First-principles data

ωB97M-V//ωB97X-D3(BJ) run on gas-phase dissociative electron attachment e⁻ + GeH3(NEt2) → GeH2(NEt2)⁻ + H (remark: not checked against measurements) finished: thermochemical threshold energy at 0 K = 1.77 eV
r2SCAN run on hcp Re (11-23)[1-100] symmetric tilt grain boundary (remark: not checked against measurements) finished: work of separation = 5.97 J/m²
RPBE//r2SCAN+rVV10 run on initially unpassivated InP(110) with hydrogen adsorbed to an areal density of 4.1 atoms/nm², removal of one surface atom as InH3(g), 1.47 nm² surface cell (remark: not checked against measurements; an upper bound) finished: removal energy (at the easiest site found, with any ligands taken from the surface) = 4.11 eV
HSE06 run on baddeleyite-type hafnium dioxide, Ti(i) defect, spin state with total moment 1 μB for defect charge -1 and 0 μB for defect charge -2 (remark: such barriers missed their lab check, and real ones can be far lower) finished: classical capture barrier from the configuration-coordinate curves (electron capture at charge -1) = 0.08 eV, Marcus capture barrier (electron capture at charge -1) = 0.08 eV
rev-vdW-DF2 run on V grown pseudomorphically on Re(0001) (remark: the same calculation in r2SCAN+rVV10 missed its lab check on wetting; the program warned about an electronic state) finished: binding energy per atom of the first monolayer against free atoms (positive if bound) = 5.50 eV
B3LYP-D4/C-PCM run on the aqueous cleavage of the Si-N bond of Si(NHSiH3)2(OH)-NHSiH3 (a cluster model of silicon nitride) by HCl, 3 further explicit waters, etchant at 1 mol/L, its parts already together, associative path (remark: this method missed its lab check; ωB97M-V's Si-N barriers are far below those from measured etch rates) finished: Gibbs energy rise at 25 °C (between the two points that set ωB97M-V's barrier) = 61.3 kJ/mol
RPBE run on Σ35 (513)[11-2] symmetric tilt grain boundary in fluorite NiSi2 (remark: not checked against measurements; a lower structure may exist; the cut leaves faces that lie above the crystal's plain ones) finished: work of separation = 1.68 J/m²
LAK + Boltzmann transport with a constant relaxation time run on half-Heusler MgAuSn in F-43m, r2SCAN structure (remark: the same calculation in r2SCAN missed its lab check on Hall coefficients for a constant mean free path) finished: ordinary weak-field Hall coefficient at 295 K (negative if electron-like) = 2.66 ×10⁻¹⁰ m³/C
RPBE ΔSCF on r2SCAN+rVV10 geometries run on clean (001) face of TiSi2 in the C54 structure, surface Si atom (bonded to 2 Si and 2 Ti, and to N of the adsorbate; 1.1 Å above the adsorbate-free surface's top heavy atom) beside reacted Sn(NMe2)4 (split into C2H6NSn (on Si and Ti), 2 × C2H6N (on Ti) and C2H6N (on Si)), coverage = 0.64/nm2 (remark: its lab check passed, but had no case like this; the thin slab distorts; the surface is metastable, as it has a lower form; other products may be lower) finished: core-level Si 2p3/2 binding energy (from the Fermi level, calibrated to one measured line) = 99.40 eV, core-level Si 2p3/2 binding-energy shift (relative to the substrate's own line) = 0.32 eV
r2SCAN run on amorphous InGaZnO4 generated with a cooling rate of 270 K/ps, Ga atom (bonded to 4 O; 3.41 Å from the defect) at an O vacancy (charge 0; the missing O was bonded to 1 In, 1 Ga and 2 Zn; nearest metals Ga at 1.5 Å, Zn at 1.8 Å, In at 2.3 Å, Zn at 2.6 Å and Ga at 3.4 Å) (remark: not checked against measurements; a learned potential made the glass; the structure isn't a minimum in HSE06; includes a lasting rearrangement of the glass; with the core hole its sign may differ) finished: initial-state Ga 1s binding-energy shift (relative to its element's mean in the defect-free film) = -0.03 eV, initial-state Ga 1s binding-energy shift (relative to the same atom without the defect) = 0.10 eV
r2SCAN run on amorphous In-Ga-Zn oxide (In:Ga:Zn = 1:1:4), Zn atom (bonded to 5 O; 2.68 Å from the defect) at interstitial H (charge +1; as a hydroxyl; nearest metals Zn at 2.4 Å, Ga at 2.5 Å, Zn at 2.7 Å, Zn at 2.7 Å and Zn at 2.7 Å) (remark: not checked against measurements; a learned potential made the glass; includes a lasting rearrangement of the glass; without the cell's charged background, about 0.2 eV higher per unit of positive charge; with the core hole its sign may differ) finished: initial-state Zn 1s binding-energy shift (relative to its element's mean in the defect-free film) = -0.09 eV, initial-state Zn 1s binding-energy shift (relative to the same atom without the defect) = 0.09 eV
one-shot HSE06 on r2SCAN+rVV10 orbitals and geometries run on polar o-phase (Pca21) ZrO2 (011) film with 8 layers of metal ions and vacuum on both sides, polar axis along c, 3 HF adsorbed on each surface per 38 Å² cell (remark: this method missed its lab check; sensitive to the arrangement of H; the k-mesh can miss a band edge) finished: ionisation energy (from the bulk band edge, polarization's positive face) = 7.71 eV, ionisation energy (from the bulk band edge, polarization's negative face) = 9.07 eV
r2SCAN ΔSCF on HSE06 geometries run on La-doped HfO2/SiO2/Si(001), O atom (bonded to 3 Hf at 2.06 to 2.25 Å and 1 La at 2.49 Å; 2.5 Å into the amorphous HfO2 from the SiO2/HfO2 interface nearest the channel's lower face) in a stack (remark: atoms' shifts narrowly missed their lab check; one small model of the interface; includes this model's interface dipole) finished: core-level O 1s binding-energy shift (relative to the mean line inside the amorphous SiO2 on the channel's upper face) = -2.06 eV
r2SCAN+rVV10 run on wurtzite Al0.83Sc0.17N with O on 6.25% of the anion sites and compensating vacancies on 2.08% of the cation sites, stress-free, one quasi-random Al39Sc8N45O3 cell finished: volume per cation site = 21.82 Å³, c/a ratio = 1.564, mean internal parameter u = 0.3888
LAK on r2SCAN geometries run on amorphous oxide with a metal composition of In:Ga:Zn = 2:2:1, In atom (bonded to 6 O at 2.11 to 2.49 Å), quenched structure 2, no defects (remark: such values missed their lab check, which had only other elements; a learned potential made the glass) finished: quadrupole coupling C_Q of ¹¹⁵In = -106 MHz
ωB97M-V//ωB97X-D3(BJ) run on insertion reaction MoOCl3 + SiCl2 → MoO(SiCl3)Cl2 in the gas phase finished: Eckart tunneling factor at the highest transition state (100 °C) = 1, Eckart tunneling factor at the highest transition state (200 °C) = 1, Eckart tunneling factor at the highest transition state (300 °C) = 1, Eckart tunneling factor at the highest transition state (400 °C) = 1
r2SCAN+rVV10 run on 3-atom Ni nanocluster on the CH3-capped Si(111) surface, one CH3 per top Si atom, most stable isomer not lying flat on the surface (remark: may include a change of the surface itself; an atom lies within the surface) finished: shortest Ni-Ni distance within the cluster = 2.46 Å, shortest distance to a surface H atom = 1.78 Å, net Bader charge on the cluster = -0.67 e, net Hirshfeld spin moment on the cluster = 0.0 μB, adhesion energy against the free cluster frozen in this shape (positive if bound) = 8.61 eV
optB86b-vdW on r2SCAN geometries run on Ti3SiC2 (titanium carbosilicide) in #194, vacancy-assisted cobalt migration, Si-site substitutional–vacancy pair, vacancy also on the Si site (remark: not checked against measurements; a lower path may be missing; activation energies built on it missed their lab check) finished: migration barrier (within the (001) plane) = 0.90 eV, top of the highest hop in which the guest moves (above the lowest guest-vacancy pair) = 0.50 eV
r2SCAN + T-matrix and Boltzmann transport run on bromellite (beryllium monoxide), V_O, charge state +2, free-carrier scattering neglected, defect concentration 1 × 10²⁰ cm⁻³, directionally averaged (remark: this method missed its lab check on dopants that give free carriers; the defect's scattering is probably a little low; a lower structure may have been missed; this charge state may not be the stable one) finished: lattice thermal conductivity at 200 K = 236 W/(m K), lattice thermal conductivity at 400 K = 125 W/(m K), lattice thermal conductivity at 600 K = 89.1 W/(m K)
LAK on r2SCAN geometries run on amorphous oxide with a metal composition of In:Ga:Zn = 1:3:6, Zn atom (neighbours O at 1.89, 1.96 and 1.97 Å; nearest metal Zn at 2.58 Å; 1.96 Å from the defect) at an O vacancy holding one H (charge 0; as H on metal; the missing O was bonded to 4 Zn; nearest metals Zn at 2.0 Å, Zn at 2.0 Å, Zn at 2.0 Å, Zn at 2.2 Å and Zn at 3.2 Å) (remark: not checked against measurements; a learned potential made the glass; it may ionize in a larger cell; the isotropic part lacks core polarization; this form is never the stable one in HSE06) finished: isotropic ⁶⁷Zn hyperfine coupling = 268 MHz, principal ⁶⁷Zn hyperfine value (smallest in size) = 256 MHz, principal ⁶⁷Zn hyperfine value (middle in size) = 259 MHz, principal ⁶⁷Zn hyperfine value (largest in size) = 288 MHz
r2SCAN+rVV10 run on layered hexagonal (held flat) AlN with Sc on 16.7% of the cation sites, clamped to the wurtzite phase's (0001) plane at 0% biaxial strain, one quasi-random Al40Sc8N48 cell (remark: not checked against measurements) finished: lattice constant a = 3.180 Å, lattice constant c = 4.444 Å
LDA run on w-AlN:Y with Y at 8.33% of cation sites, fully relaxed, single Al44Y4N48 SQS, single domain (remark: not checked against measurements) finished: piezoelectric constant e33 = 1.87 C/m², piezoelectric constant e31 = -0.73 C/m², piezoelectric constant e15 = -0.38 C/m², piezoelectric constant e31,f of a clamped film = -1.45 C/m²
r2SCAN run on cubic diamond (carbon), Cu(C) defect, spin state with total moment 2 μB for defect charge -1 and 1 μB for defect charge -2 (remark: this method missed its lab check) finished: transition level above valence band (-1/-2) = 3.56 eV, transition level below conduction band (-1/-2) = 0.80 eV
RPBE//rev-vdW-DF2 run on CH2CH adsorbed on the Mo (321) facet (remark: the same calculation in rev-vdW-DF2 missed its lab check; some starts fell apart, so it may be short-lived) finished: formation energy (against CH4(g) and H2(g)) = 1.82 eV